Computed values

Formula & Symmetry & System & Theory & Remark & Density of states within about 0.4 eV of the Fermi energy [states/eV per atom] \\
\hline
La$_{2}$Mg$_{3}$Ba & P4/mmm, No. 123 & - & r²SCAN & - & 0.970 \\
AlMoHf$_{6}$ & C2/m, No. 12 & neutral $\mathrm{Hf_{Al}}$ defect, 32 atoms/cell & r²SCAN+D3(BJ) & - & 1.008 \\
Bi$_{2}$Pd$_{9}$Hf & P4/mmm, No. 123 & neutral $\mathrm{Hf_{i}}$ defect, 24 atoms/cell & rMS-RPBEl & - & 0.503 \\
Si$_{5}$C & P-4m2, No. 115 & neutral $\mathrm{V_{Si}}$ defect (site 3 of 6), 48 atoms/cell & GGA-PBEsol & doubtful & 0.162 \\